Calculated properties

compound & case & theory & remark & thermochemical threshold energy at 0 K [eV] \\
\hline
gas-phase dissociative electron attachment e⁻ + SeCl(NHtBu) → SeCl + NHtBu⁻ & - & r²SCAN-D4//ωB97X-D3(BJ) & not checked against measurements & 1.79 \\
gas-phase dissociative electron attachment e⁻ + La(NEtMe)2(OH) → La(NEtMe)2⁻ + OH & - & B2GP-PLYP-D3(BJ)//ωB97X-D3(BJ) & not checked against measurements & 4.67 \\
gas-phase dissociative ionization e⁻ + Co(CO)2(NO)(SMe2) → Co(CO)2(SMe2)⁺ + NO + 2 e⁻ & - & B2GP-PLYP-D3(BJ)//ωB97X-D3(BJ) & not checked against measurements & 7.76 \\
loss of the neutral acac ligand on electron-impact ionization of Mg(OH)(acac) vapor, giving Mg(OH)⁺ and 2 e⁻ & acac: acetylacetonato & ωB97M-V//ωB97X-D3(BJ) & not checked against measurements & 12.53 \\
gas-phase dissociative ionization e⁻ + Si(OMe)3(acac) → Si(OMe)2(acac)⁺ + OCH3 + 2 e⁻ & acac: acetylacetonato & r²SCAN-D4//ωB97X-D3(BJ) & not checked against measurements & 8.36 \\
the gas-phase dissociative electron attachment e⁻ + In(OH)(Me-amd)2 → In(OH)(Me-amd)⁻ + Me-amd & Me-amd: N,N'-dimethylacetamidinato & r²SCAN-D4//ωB97X-D3(BJ) & not checked against measurements & 1.32 \\
gas-phase dissociative ionization e⁻ + Sc(iPr)Cl2 → Sc(iPr)Cl + Cl⁺ + 2 e⁻ & - & ωB97M-V//ωB97X-D3(BJ) & not checked against measurements & 18.34 \\
the gas-phase ion-pair formation e⁻ + LaH(NMe2)2 → La(NMe2)2⁺ + H⁻ + e⁻ & - & r²SCAN-D4//ωB97X-D3(BJ) & not checked against measurements & 6.73 \\